Calculated properties

| Crystal | System | Method | Remark | Result |
|---|---|---|---|---|
| Ge–Ge bond cleavage by water in the Ge cluster model Ge(GeH3)(OH)2-GeH3 in the aqueous phase | without additional explicit water molecules, etchant 1 mol L⁻¹, direct path (no adduct) | LC-ωPBE-D3(BJ)/SMD//B3LYP-D4 | this method missed its lab check | Gibbs energy of the reactant complex relative to the separated reactants (25 °C) 10.4 kJ/mol; Gibbs energy of the transition state relative to the separated reactants (Ge-O forms, Ge-Ge breaks and H transfer, 25 °C) 182.5 kJ/mol; Gibbs energy of the product complex relative to the separated reactants (25 °C) 3.7 kJ/mol |
| ScF3(100) (6-fold coordinated site) | reaction Sc(Me2amd)2* + F* → Sc vacancy + ScF(Me2amd)2(g) (Me2amd = N,N'-dimethylacetamidinate) at a top Sc atom (originally bonded to 6 F), A = 1.62 nm² per surface cell | ωB97M-V//r2SCAN+rVV10 | not checked against measurements; a state may be metastable; includes a rearrangement of the surface; the vacancy's form may be peculiar to r2SCAN+rVV10 | desorption energy of the etch product 4.44 eV |
| amorphous GeSe | reaction Ge-Se + HF → Ge-F + H-Se of one molecule with one Ge-Se bond, at one 2.55 Å bond picked for a low transition state, with the attacked Ge bonded to 2 Se, and the leaving Se to 2 Ge at an angle of 107° to the bond | rev-vdW-DF2 on r2SCAN+rVV10 geometries | barely checked against measurements; a learned potential made the glass; probably about 0.2 eV too low, to judge by coupled cluster on molecules; the attacked bond doesn't fully break | transition-state energy (relative to the free gas and the empty glass) 0.40 eV; activation barrier (from the molecule's lowest state beside the bond) 0.66 eV |
| AsGa | O_{As}-Se_{As} complex, charge +1, spin 1/2, about Cs symmetry, nucleus: Ga with 4 As at 2.44 to 2.46 Å, 4.09 Å from the atom with the most spin, mean of 2 alike | PBEsol on HSE06 geometries | this charge is never the stable one | net spin on the atom (in its Voronoi cell) 0.025 electrons |
| N on C's site near the interface of SiO2 on the polar faces of 4H-SiC | 3.9 Å into the 4H-SiC from interface 1, the Si face, (0001), of 4H-SiC against SiO2, at a site bonded to 4 Si | TASK | one site in one model; a metastable level in HSE06; a charge may be bound only by the small cell; the same calculation in HSE06 missed its lab check | transition level above valence band of 4H-SiC (0/-1) 2.61 eV |
| aqueous-phase Si–N bond cleavage by H2O in the silicon nitride model cluster Si(OH)3-NHSiH3 | without additional explicit water molecules, etchant 1 mol L⁻¹, direct path (no adduct) | ωB97M-V/C-PCM//B3LYP-D4 | this method missed its lab check; the change with temperature is unreliable; ωB97M-V's Si-N barriers are far below those from measured etch rates | log10 of the Eyring rate per bond in s⁻¹ (80 °C, in pure water) -8.5; log10 of the Eyring rate per bond in s⁻¹ (160 °C, in pure water) -5.3 |
| amorphous indium zinc oxide with an atomic In:Zn ratio of 2:1 | O atom (bonded to 2 In and 1 Zn; 3.10 Å from the defect) at two interstitial H from a split H2 (charge 0; as one H on metal and a hydroxyl; the metals nearest to either H are Zn at 1.8 Å, In at 2.0 Å, Zn at 2.5 Å, In at 2.6 Å and In at 2.6 Å) | DFT (r2SCAN) | not checked against measurements; a learned potential made the glass; with the core hole its sign may differ | initial-state O 1s binding-energy shift (relative to its element's mean in the defect-free film) -0.33 eV; initial-state O 1s binding-energy shift (relative to the same atom without the defect) -0.15 eV |
| monoclinic O2Zr | point defect Ag_{Zr}, spin magnetic moments of 0 and 1 μB in charge states -1 and -2, respectively | hybrid DFT (HSE06) | such barriers missed their lab check, and real ones can be far lower | classical capture barrier from the configuration-coordinate curves (electron capture at charge -1) 0.93 eV; Marcus capture barrier (electron capture at charge -1) 0.89 eV |
| β-Si3N4(0001) (6.0 NH2/nm², 6.0 NH/nm²) | N atom (in a molecule with no bond to the surface; bonded to 2 C and Hf; accepting an H bond from N; one of 4 alike) of intact adsorbed Hf(NMe2)4, at a coverage of 0.67/nm² | r2SCAN ΔSCF on r2SCAN+rVV10 geometries | its lab check passed, but had no case like this | core-level N 1s binding energy (from the vacuum level of the adsorbate-free surface, calibrated to one measured line) 402.26 eV; core-level N 1s binding-energy shift (relative to the substrate's own line) 1.84 eV; initial-state part of the N 1s shift (relative to the substrate's own line) 1.48 eV; final-state (screening) part of the N 1s shift (relative to the substrate's own line) 0.36 eV |
| Be/Sn co-doped rocksalt GaN with 12.5% Be and 12.5% Sn on the cation sites | 0 GPa, Ga36Be6Sn6N48 quasirandom supercell, single configuration | r2SCAN+rVV10 | this method missed its lab check | energy relative to the wurtzite phase 756.5 meV per formula unit |
| oxidation of the Si-H bond of Si(OSiH3)3-H by Cl2 in aqueous solution, Si(OSiH3)3-H modelling native SiOx on Si | one-step oxidation pathway at c_etchant = 1 M, model with 3 additional explicit H₂O | ωB97M-V/C-PCM//B3LYP-D4 | this method missed its lab check | Gibbs energy barrier at 25 °C (largest rise from the reactants or any minimum reached first) 54.3 kJ/mol; log10 of the Eyring rate per bond in s⁻¹ (25 °C, 1 mol/L of etchant) 3.3 |
| corundum (Al2O3) | La_{Al}-Si_{Al} complex, most stable configuration of each charge state | DFT (r2SCAN) | the pair may not be bound; not checked against measurements | relaxation volume (charge +2, Fermi level at the valence band top) 15.7 Å³; relaxation volume (charge +2, Fermi level at the conduction band bottom) 31.6 Å³ |